Computed values

crystal & space group & system & theory & remark & specific surface energy [J/m2] \\
\hline
tetragonal ordered CoGe$_{0.2}$Si$_{0.8}$ (110) surface & P4/m & film 18.1 angstroms in thickness & HSE06 & doubtful: it includes the strain energy of another functional's geometry & 0.57 \\
rhombohedral AuCo$_{2}$Sc$_{4}$ (0001) surface & R$\bar{3}$m & film 14.2 angstroms in thickness & MS-B86bl & doubtful: it includes the strain energy of another functional's geometry & 1.15 \\
tetragonal GaNi$_{3}$Pt$_{4}$ (100) surface & I4/mmm & film 3.8 angstroms in thickness & PBEsol & - & 2.25 \\
Pt4Ag & I4/m & (101) surface, 9.9 Å film & PET-OMAD-S (machine-learned potential) & - & 1.98 \\
monoclinic CoZrScSi$_{2}$ (001) surface & C2/m & film 8.2 angstroms in thickness & r2SCAN & - & 2.12 \\
Ga2Al3N5 & I4/mmm & (110) surface, 8.2 Å film & HSE06 & - & 1.25 \\
CaCl2-type PtO$_{2}$ (110) surface & - & film 9.5 angstroms in thickness & PBEsol & - & 1.29 \\
Ti2Mo2Rh & I4/mmm & (110) surface, 4.4 Å film & HSE06 & doubtful: it includes the strain energy of another functional's geometry & 2.64 \\
Mg4Au3Ga & P4/mmm & (110) surface, 9.3 Å film & r2SCAN & - & 0.83 \\
orthorhombic Pd$_{2}$ZrSi$_{2}$ (010) surface & Cmc2$_{1}$ & film 5.6 angstroms in thickness & rev-vdW-DF2 & doubtful: it includes the strain energy of another functional's geometry & 2.07 \\
tetragonal Al$_{5}$Pd$_{2}$Zr (100) surface & I4/mmm & film 4.1 angstroms in thickness & r2SCAN & - & 1.71 \\
Sr2Pd2In3 & C2/m & (001) surface, 13.9 Å film & HSE06 & doubtful: it includes the strain energy of another functional's geometry & 0.88 \\
MgZrPtAg & F-43m & (110) surface, 9.3 Å film & PBEsol & - & 1.41 \\
rhombohedral WV$_{4}$ (11$\bar{2}$0) surface & R$\bar{3}$m & film 8.5 angstroms in thickness & LDA & doubtful: it includes the strain energy of another functional's geometry & 2.94 \\
orthorhombic CuSc$_{2}$S (110) surface & Cmcm & film 10.5 angstroms in thickness & PET-OMAD-S (machine-learned potential) & - & 1.42 \\
Hf5C4N & Immm & (010) surface, 6.9 Å film & HSE06 & doubtful: it includes the strain energy of another functional's geometry & 1.85 \\
orthorhombic AlPtCa (100) surface & Pnma & film 3.5 angstroms in thickness & HSE06 & doubtful: it includes the strain energy of another functional's geometry & 1.17 \\
orthorhombic Y$_{5}$SbBi$_{4}$ (100) surface & Immm & film 8.8 angstroms in thickness & LDA & doubtful: it includes the strain energy of another functional's geometry & 1.15 \\
VCo2NiSi5 & Imm2 & (100) surface, 5.6 Å film & PBEsol & - & 2.12 \\
Sc6Al2O & Fm-3m & (111) surface, 15.2 Å film & r2SCAN & - & 1.42 \\
rhombohedral AlGaPdLa (11$\bar{2}$0) surface & R3m & film 8.5 angstroms in thickness & LDA & doubtful: it includes the strain energy of another functional's geometry & 1.42 \\
orthorhombic PtIr$_{5}$Sc$_{6}$ (010) surface & Cmmm & film 6.6 angstroms in thickness & mBEEF & doubtful: it includes the strain energy of another functional's geometry & 1.99 \\
YNi2Zn4 & P42/mnm & (001) surface, 4.0 Å film & MACE-MPA-0 (machine-learned potential) & - & 1.23 \\
trigonal In$_{2}$Au$_{5}$Sb$_{2}$ (10$\bar{1}$0) surface & P$\bar{3}$m1 & film 14.2 angstroms in thickness & PBEsol & - & 0.41 \\